First-principles data

Task: estimate the DFT-PBEsol result for Re substituting for Ag in chalcopyrite AgInSe2 (I-42d) (1 in 10) (remark: doubtful).
Answer: net spin magnetisation per cell 0.193 μB and largest on-site spin moment 0.065 μB

Q: What does hybrid DFT (HSE06) give for a neutral Al-on-Mo antisite in Mo2Zn9Al3 (P-3m1) (42-atom cell, from the pure elements) (remark: doubtful: it includes the strain energy of another functional's geometry)?
A: The E_f is 2.3 eV.

Task: estimate the hybrid DFT (HSE06) result for GaIr3Y2(10-10) (P63/mmc, #194) (14.2 Å slab).
Answer: WF 3.4 eV

Task: estimate the DFT-PBEsol result for AgO6Pt3 (Cmmm, #65).
Answer: mean atomic volume 12 Å³/atom

Task: estimate the HISS result for the (010) surface plane of suredaite (PbS3Sn) (7.8 Å slab).
Answer: E_vac − E_VBM 6.9 eV

Task: estimate the B3PW91 result for Ba3In2O5Se (P4/mmm, #123).
Answer: calculated width of the largest electronic gap close to EF 1.756 eV and calculated highest occupied to lowest unoccupied eigenvalue gap 1.756 eV

Q: What does DFT (r2SCAN) give for In2Te(001) (C2/m, #12) (12.4 Å slab) (remark: doubtful)?
A: The WF is 4.3 eV.

Task: estimate the DFT (LDA) result for the neutral Rb vacancy in Au2K3P2Rb (Pm, #6) (32-atom supercell, referenced to the pure elements) (remark: doubtful: it includes the strain energy of another functional's geometry).
Answer: E_f 1.7 eV